First-principles data

1. IrGe4 [#152], Sn_Ir, 1 in 6: LDA average DOS within approximately ±0.4 eV of the Fermi level 0.302 states/eV per atom
2. Rh2Pd13 [P-1], Au substituting for Rh, 1 in 4: PBEsol average DOS within approximately ±0.4 eV of the Fermi level 1.679 states/eV per atom, near-EF spin polarization -1.28 %
3. Ti3C2As [#194]: v2-sregTM average DOS within approximately ±0.4 eV of the Fermi level 0.429 states/eV per atom
4. Al2AsP [#123]: rSCAN (remark: doubtful) average DOS within approximately ±0.4 eV of the Fermi level 0.335 states/eV per atom
5. Mo3Ta4 [#166], Mo_Ta^× (site 2 of 2), 28-atom cell: r2SCAN average DOS within approximately ±0.4 eV of the Fermi level 0.715 states/eV per atom
6. IrRuMo3W3 [#146]: PBEsol average DOS within approximately ±0.4 eV of the Fermi level 1.002 states/eV per atom
7. Au5Ni3 [#65], Pd_Au (site 1 of 3), 1 in 20: PBEsol average DOS within approximately ±0.4 eV of the Fermi level 1.387 states/eV per atom, near-EF spin polarization -21.68 %, total magnetization of the cell 2.53 Bohr magnetons, largest atomic spin magnetic moment 0.243 Bohr magnetons
8. GaIn4Te3Se2 [#8], V_Se^× (next to 3 Ga and 3 In), 30-atom cell: PBEsol average DOS within approximately ±0.4 eV of the Fermi level 0.365 states/eV per atom
9. Ga3CoSc [#221], V_Ga^× (14-fold site), 30-atom cell: HSE06 average DOS within approximately ±0.4 eV of the Fermi level 0.339 states/eV per atom
10. MAX-phase InZr2N, Se_N, 1 in 8: HSE06 average DOS within approximately ±0.4 eV of the Fermi level 0.340 states/eV per atom
11. Cu10ZrHf5 [#107]: PBEsol average DOS within approximately ±0.4 eV of the Fermi level 0.578 states/eV per atom, mixing energy relative to Zr3Cu5 and Hf3Cu5 in the P4/mmm structure -1.544 meV atom⁻¹
12. SnZn5Sc6 [#65]: r2SCAN+rVV10 average DOS within approximately ±0.4 eV of the Fermi level 0.645 states/eV per atom
13. Ti4BaO6 [#123], Mn_Ti (4-fold site), 1 in 12: r2SCAN average DOS within approximately ±0.4 eV of the Fermi level 0.337 states/eV per atom, near-EF spin polarization -12.13 %, total magnetization of the cell 1.164 Bohr magnetons, largest atomic spin magnetic moment 2.204 Bohr magnetons
14. Mo3TiHf2N6 [#1]: HSE06 average DOS within approximately ±0.4 eV of the Fermi level 0.215 states/eV per atom
15. ZnRhY6 [#12], Ga_Zn, 1 in 4: HISS average DOS within approximately ±0.4 eV of the Fermi level 0.813 states/eV per atom
16. Co3RuGe3Si [#146], Si_Ru^×, 32-atom cell: PBEsol average DOS within approximately ±0.4 eV of the Fermi level 0.470 states/eV per atom, total magnetization of the cell 0.000 Bohr magnetons, largest atomic spin magnetic moment 0.000 Bohr magnetons
17. BaSi2 [#191]: MS1 average DOS within approximately ±0.4 eV of the Fermi level 0.503 states/eV per atom
18. PtSnZrSe6 [#156], Ga_Pt, 1 in 4: rev-vdW-DF2 average DOS within approximately ±0.4 eV of the Fermi level 0.248 states/eV per atom
19. Zn4Mg6Sr [#187]: r2SCAN average DOS within approximately ±0.4 eV of the Fermi level 0.353 states/eV per atom
20. Pd2CoFeP2 [#115]: r2SCAN average DOS within approximately ±0.4 eV of the Fermi level 0.544 states/eV per atom
21. Al3RuTa2 [#194], V_Ru^×, 36-atom cell: HSE06 average DOS within approximately ±0.4 eV of the Fermi level 0.496 states/eV per atom
22. AlY6Te2 [#189], Te_Y^× (11-fold site), 27-atom cell: PBEsol average DOS within approximately ±0.4 eV of the Fermi level 0.991 states/eV per atom
23. FeRhCu2 [I-4m2], Os substituting for Fe, 1 in 8: PBEsol average DOS within approximately ±0.4 eV of the Fermi level 0.719 states/eV per atom, near-EF spin polarization -22.83 %, total magnetization of the cell 24.97 Bohr magnetons, largest atomic spin magnetic moment 3.021 Bohr magnetons
24. L12 SnNi3 [#221], Cr_Sn, 1 in 8: r2SCAN average DOS within approximately ±0.4 eV of the Fermi level 0.855 states/eV per atom, largest atomic spin magnetic moment 2.564 Bohr magnetons
25. Ga3Cu2Zr2 [#11], Ga_i^×, 28-atom cell: r2SCAN (remark: doubtful: the average over energy may be far from the value at the Fermi level itself, and can even change the other way) average DOS within approximately ±0.4 eV of the Fermi level 0.282 states/eV per atom
26. Au3Cu [Pm-3m], Ag substituting for Au, 1 in 24: HSEsol average DOS within approximately ±0.4 eV of the Fermi level 0.235 states/eV per atom
27. ZnAuHf4C2 [#187], O_C, 1 in 8: r2SCAN average DOS within approximately ±0.4 eV of the Fermi level 0.510 states/eV per atom
28. VNi2Al [Fm-3m], Cu substituting for Ni, 1 in 16: LDA average DOS within approximately ±0.4 eV of the Fermi level 1.046 states/eV per atom
29. Pt2CuTi3 [#123]: r2SCAN average DOS within approximately ±0.4 eV of the Fermi level 1.064 states/eV per atom, polycrystalline shear modulus in the Voigt-Reuss-Hill approximation 70.40 GPa, polycrystalline Young's modulus (Hill) 187.5 GPa, C11 264.4 GPa, C12 131.8 GPa, C13 153.3 GPa
30. CuPt2 [#156], V_Pt^× (site 1 of 4), 36-atom cell: MS-B86bl average DOS within approximately ±0.4 eV of the Fermi level 0.838 states/eV per atom
31. orthorhombic Cu2GeSe3 [#44], Te_Se (next to 2 Cu and 2 Ge), 1 in 15: PBEsol (remark: doubtful: it relaxed to a cell whose proportions differ from the given one's by over 8%) average DOS within approximately ±0.4 eV of the Fermi level 0.190 states/eV per atom
32. Ti3HfN [#31]: HISS average DOS within approximately ±0.4 eV of the Fermi level 0.379 states/eV per atom